Simulation summary

DFT-LDA gives Ir2O2F3 (C2/c) a density of states within about 0.4 eV of the Fermi level of 0.417 states/eV per atom.
r²SCAN+rVV10 predicts that ordered MoSe0.5Te1.5 (Cm) has an electron effective mass of 0.58 m_e.
PET-OMAD-S (machine-learned potential) gives BiIr4As3S4 (R3) a shear modulus (Hill average) of 95.05 GPa, a Young's modulus (Hill average) of 237.6 GPa, a highest zone-centre vibration of the computed cell of 392.0 cm⁻¹, an energy of mixing from IrBiS and IrAsS in the P213 structure of 42.41 meV/atom, a Poisson's ratio (Hill average) of 0.250 and a longitudinal speed of sound in a polycrystal of 5.119 km/s.
HSE06 hybrid DFT predicts that the Pd2LaMg2 (100) surface (I4/mmm) (film thickness 10.3 Å) (remark: doubtful: it includes the strain energy of another functional's geometry) has a surface energy of 1.0 J/m2.
r2SCAN meta-GGA predicts that Au3SbBi2 (Cmcm) has a lattice constant a of 13.68 Å, a lattice constant b of 7.825 Å, a lattice constant c of 5.592 Å, a density of 12.55 g/cm³, a mean distance to the nearest neighbour of 2.881 Å and a shortest distance between two atoms of 2.796 Å.
DFT (PBEsol) gives the Hg2As3Br (010) surface (C2/c) (film thickness 9.3 Å) a surface energy of 0.8 J/m2.
SCAN+rVV10 gives anti-rutile dititanium nitride a density of states within about 0.4 eV of the Fermi level of 0.469 states/eV per atom.
r2SCAN meta-GGA gives Pt4RhTa5 (P4/mmm) a lattice constant a of 2.812 Å and a lattice constant c of 20.28 Å.
optB86b-vdW gives a 2D sheet of Mo3S5Te (Cm) (number of layers: 1) (remark: doubtful) an ionization potential of 5.5 eV.
r2SCAN meta-GGA gives a substitutional Ti impurity at the In site (Ti_In) in AlInLi2Se4 (I-42m) (substituted fraction x = 1/4) a net spin moment of the cell of 1 μB and a largest spin moment on one atom of 0.882 μB.
r2SCAN meta-GGA predicts that MnCo2Ni4Pt (Fmm2) has a density of states within about 0.4 eV of the Fermi level of 0.757 states/eV per atom, a spin polarisation near the Fermi level of -59.37 %, a largest spin moment on one atom of 3.692 μB and an energy of mixing from MnCo2Ni5 and MnCo2Pt5 in the Fmm2 structure of -13.78 meV/atom.
r2SCAN meta-GGA gives a substitutional Ga impurity at the Al site (Ga_Al) (8-fold site) in Al4CoRh3 (P4/mmm) (substituted fraction x = 1/16) a density of states within about 0.4 eV of the Fermi level of 0.251 states/eV per atom, a spin polarisation near the Fermi level of 24.48 %, a net spin moment of the cell of 1.871 μB and a largest spin moment on one atom of 0.669 μB.
BEEF-vdW predicts that the scheelite rubidium perrhenate (001) surface (film thickness 13.0 Å) has an ionization potential of 7.8 eV.
HSE06 hybrid DFT predicts that the Al4Cr (110) surface (I4/m) (film thickness 9.1 Å) (remark: doubtful: it includes the strain energy of another functional's geometry) has a surface energy of 1.0 J/m2.
r2SCAN meta-GGA gives the Bi2Rh (110) surface (P-1) (film thickness 9.7 Å) a surface energy of 0.5 J/m2.
HSE06 hybrid DFT gives the Ga5Co4Mn (110) surface (P4/mmm) (film thickness 5.9 Å) a calculated band gap of 0.0 eV.
HSE03 predicts that YSrSe2F (P4/nmm) has a calculated band gap of 0.6 eV.
DFT (PBEsol) gives the Au5InSb2 (100) surface (P21/m) (film thickness 9.7 Å) a density of states within about 0.2 eV of the Fermi level of 0.427 states/eV per atom.
BEEF-vdW predicts that Al2InZn2 (I4/mmm) has a density of states within about 0.2 eV of the Fermi level of 0.303 states/eV per atom.
DD-PBE0 predicts that BaSrH2Br4 (Pm) has a calculated band gap of 7.1 eV.
PBEsol0 gives a neutral Pt monovacancy (V_Pt) (site 2 of 2) in Pt2SnTiS8 (P3m1) (36 atoms/cell) (remark: doubtful) a calculated widest gap near the Fermi level of 1.042 eV and a calculated gap between filled and empty levels of 1.042 eV.
r2SCAN meta-GGA gives the SnAg2BeS4 (100) surface (I-42m) (film thickness 10.5 Å) an electron affinity of 4.5 eV.
GAM gives the (100) surface of KPrTe4 (P4/nbm) (10.2 Å film) (remark: doubtful: it includes the strain energy of another functional's geometry) a surface energy of 0.2 J/m2.
r2SCAN meta-GGA gives a substitutional In impurity at the Ga site (In_Ga) (site 3 of 3) in Al3Ga4MgBa2 (C222) (substituted fraction x = 1/12) a substitution energy of 0.1 eV.